Calculated properties

compound; space group; theory; result
Sr2Pd4CuSi3; P-4m2; r2SCAN; "average Bader volume per Sr atom 17.3 Å^3; average Bader volume per Pd atom 21.4 Å^3; average Bader volume per Cu atom 14.6 Å^3; average Bader volume per Si atom 16.7 Å^3"
La2GeO4(CO3); P-1; r2SCAN; "average Bader volume per La atom 18.1 Å^3; average Bader volume per Ge atom 8.1 Å^3; average Bader volume per C atom 2.9 Å^3; average Bader volume per O atom 14.3 Å^3"
MgAl2Se2S2; R-3m; r2SCAN+rVV10; "average Bader volume per Mg atom 5.6 Å^3; average Bader volume per Al atom 6.0 Å^3; average Bader volume per Se atom 38.1 Å^3; average Bader volume per S atom 31.5 Å^3"
SrMg3GeN4; Cm; r2SCAN; "average Bader volume per Sr atom 16.9 Å^3; average Bader volume per Mg atom 5.3 Å^3; average Bader volume per Ge atom 9.9 Å^3; average Bader volume per N atom 18.9 Å^3"
Sr3YAg4; P4/mmm; r2SCAN; "average Bader volume per Sr atom 21.4 Å^3; average Bader volume per Y atom 17.6 Å^3; average Bader volume per Ag atom 35.6 Å^3"
CdGeAsP; I212121; r2SCAN; "average Bader volume per Cd atom 22.1 Å^3; average Bader volume per Ge atom 18.2 Å^3; average Bader volume per As atom 28.4 Å^3; average Bader volume per P atom 26.5 Å^3"
PdTe2; Pa-3; r2SCAN; "average Bader volume per Pd atom 18.7 Å^3; average Bader volume per Te atom 27.7 Å^3"
AlSb2Se2Cl4; P-1; r2SCAN+rVV10; "average Bader volume per Al atom 4.5 Å^3; average Bader volume per Sb atom 26.3 Å^3; average Bader volume per Se atom 31.4 Å^3; average Bader volume per Cl atom 33.6 Å^3"
ZrNbSe4; P2/m; r2SCAN+rVV10; "average Bader volume per Zr atom 13.2 Å^3; average Bader volume per Nb atom 13.7 Å^3; average Bader volume per Se atom 28.7 Å^3"
SrCa3Se4; Cmmm; r2SCAN+rVV10; "average Bader volume per Sr atom 18.6 Å^3; average Bader volume per Ca atom 14.0 Å^3; average Bader volume per Se atom 38.7 Å^3"
KMnFeCl6; P312; r2SCAN+U+rVV10; "average Bader volume per K atom 21.6 Å^3; average Bader volume per Mn atom 11.2 Å^3; average Bader volume per Fe atom 9.2 Å^3; average Bader volume per Cl atom 31.8 Å^3"
BaAu; Pnma; r2SCAN; "average Bader volume per Ba atom 30.0 Å^3; average Bader volume per Au atom 36.9 Å^3"
Ca3Au4Al7; C2/m; r2SCAN; "average Bader volume per Ca atom 13.4 Å^3; average Bader volume per Au atom 35.3 Å^3; average Bader volume per Al atom 13.0 Å^3"
Zr4MnPd; P4/mcc; r2SCAN; "average Bader volume per Zr atom 19.3 Å^3; average Bader volume per Mn atom 20.8 Å^3; average Bader volume per Pd atom 22.5 Å^3"
Ta2O3(SeO3)2; P21/c; r2SCAN; "average Bader volume per Ta atom 9.1 Å^3; average Bader volume per Se atom 16.4 Å^3; average Bader volume per O atom 15.1 Å^3"
LaAgAl3; Cmcm; r2SCAN; "average Bader volume per La atom 23.6 Å^3; average Bader volume per Ag atom 29.2 Å^3; average Bader volume per Al atom 17.5 Å^3"